r2SCAN+U and HSE06 run on triclinic sodium iron oxide (Na4FeO4) (P-1) finished: static dielectric constant κ = 7.9